Computed values

When Lu2W3O12 in Pba2 is calculated with PBEsol, on the structure from r²SCANh, the PBEsol high-frequency dielectric constant is 3.38.